compound  space group  theory  result
LiCoBr3  Ama2, orthorhombic  HSE06  sizes of the largest moments within atomic spheres (Co) 2.60 μB
Ag3(AsO4)2  P-1, triclinic  HSE06  sizes of the largest moments within atomic spheres (Ag) 0.45 μB; sizes of the largest moments within atomic spheres (O) 0.15 μB